First-principles data

[r²SCAN+rVV10] amorphous SiO2 bearing 4.1 OH groups per square nanometer, surface O atom (bonded to Si, and to Si of the adsorbate; 0.4 Å below the adsorbate-free surface's top heavy atom) beside the adsorbed product of the step O-SiHMe(OEt)* + H2O → O-SiHMe(OH)* + EtOH (earlier: SiHMe(OEt)2 binds at O-H and loses OEt as EtOH), areal coverage of 0.69 per square nanometer (remark: one small patch, and a learned potential made the glass; the surface is metastable, as it has a lower form; the product may have lower forms): bond length O-Si = 1.61 Å, bond length O-Si (to the adsorbate) = 1.64 Å